Computed values

- MgInBr2Cl (space group P4/mmm): HISS (remark: doubtful: it includes the strain energy of another functional's geometry) mixing enthalpy with respect to Pm-3m MgInCl3 and Pm-3m MgInBr3 -4.732 meV per atom